Crystal  Space group  Case  Method  Remark  Result
H2O/F-covered GaN(0001), 3 F per 4 top Ga  -  coverage 0.95 per nm², intact  rev-vdW-DF2//r²SCAN+rVV10  not checked against measurements; the slab has an unscreened polarization field; a bond of the surface opens  adsorbate binding energy E_b (more negative = stronger binding) -1.67 eV
Os2Al3  I4/mmm  -  PBEsol + defect scattering theory  not checked against measurements; spin-orbit coupling would change it  ρ_0 per at.% excess Al (dilute limit, Al_Os antisites) 51.5 micro-ohm cm
amorphous Ga-Zn-O with Ga:Zn = 5:1  -  Ga atom (bonded to 4 O; 2.99 Å from the defect) at interstitial H (charge -1; as H on metal; nearest metals Ga at 1.6 Å, Ga at 2.1 Å, Ga at 3.0 Å, Ga at 3.1 Å and Zn at 3.3 Å)  DFT-r2SCAN  such values missed their lab check; a learned potential made the glass; usually not the lowest form at this charge; includes a lasting rearrangement of the glass  C_Q (e²qQ/h) of ⁷¹Ga 14.7 MHz; EFG asymmetry parameter η 0.09
bare monoclinic HfO2(-111)  -  ordered monolayer of the phosphonic acid C8H19O3P (R-PO(OH)2 → RPO3H* + H*, R = octyl, H* on a surface anion), 4.58 molecules per nm², 2 per cell  optB88-vdW on rev-vdW-DF2 geometries  this kind of calculation missed its lab check; such changes were mostly too negative; a proton has passed between the heads, so the equation gives their average form  work function shift ΔΦ on coating (vacuum-level step, excluding band bending) -1.41 eV